Simulation summary

CaAgBiSe3 in P21/m
functional: r2SCAN+rVV10
minimum silver–selenium bond distance d_min: 2.71 Å
minimum bismuth–selenium bond distance d_min: 2.88 Å
minimum calcium–selenium bond distance d_min: 3.04 Å